Computed values

Q: What does LDA give for a neutral Sn vacancy (next to 2 Ge and 2 Si) in Sn3Ge4Si5 [Cm] (24-atom cell, from the pure elements) (remark: doubtful: it includes the strain energy of another functional's geometry)?
A: The formation energy E_f is 1.62 eV.

Q: What does SevenNet-0 (machine-learned potential) give for tetragonal NiPd3Si4 [I4mm] (remark: doubtful)?
A: The energy of mixing ΔE_mix (reference states: NiSi and PdSi, both in space group Pmmn) is 27.71 meV per atom.

Q: What does r²SCAN give for a neutral Co-on-Sc antisite in ScCo2NiC [P4/mmm] (30-atom cell)?
A: The D(E) averaged from about 0.4 eV below to about 0.4 eV above EF is 0.606 states/eV per atom, the spin polarisation near the Fermi level is -32.96 %, the total magnetization of the cell is 20.14 μ_B and the maximum atom-resolved spin moment is 2.189 μ_B.

Task: estimate the r²SCAN result for a monoclinic AuAgCuIn3(110) slab [C2/m] (14.1 Å film).
Answer: D(E) averaged from about 0.2 eV below to about 0.2 eV above EF 0.338 states/eV per atom

Q: What does HSE06 give for a magnesium-on-niobium substitution in cubic Nb3Te [Pm-3n] (1 in 24)?
A: The D(E) averaged from about 0.4 eV below to about 0.4 eV above EF is 0.427 states/eV per atom.

Task: estimate the PBEsol result for orthorhombic RuCoAl [Cmcm].
Answer: volume per atom 12.6 Å³ per atom

Q: What does WC give for a neutral Lu vacancy in KLuW2O8 [C2/c] (48-atom cell)?
A: The total magnetization of the cell is 2.996 μ_B and the maximum atom-resolved spin moment is 0.651 μ_B.

Task: estimate the HSE06 result for a tellurium-on-selenium substitution (next to 4 Mg) in orthorhombic Mg4PbSe5 [Imm2] (5% Te).
Answer: cell parameter a 4.281 Å, b-axis length 22.18 Å, c 6.106 Å, average bond length at the dopant site (4 nearest neighbors) 2.772 Å and per-atom volume change ΔV/V0 1.277 %